Simulation summary

When the intermediate in the aqueous cleavage of the Sn-O bond of Sn(CH3)(OH)2-OSn(OH)2CH3 (a cluster model of a tin-oxo resist) by acetic acid (3 further explicit waters, etchant at 1 mol/L, a path on which the metal first binds the new group; at this point: with the bond whole and a new group other than water on the metal) is calculated with B3LYP-D4/C-PCM, the Sn(central)–O(leaving) bond length is 2.232 angstrom.
We ran B3LYP-D4/C-PCM on the second intermediate in the aqueous cleavage of the Sn-O bond of Sn(OH)3-OSn(OH)3 (a cluster model of SnO2) by HO2⁻ (keeping its O-O bond) (3 further explicit waters, etchant at 1 mol/L, a path on which the metal first binds the new group; at this point: with the bond whole and a new group other than water on the metal) and found that its Sn(central)–O(leaving) bond length is 2.070 angstrom.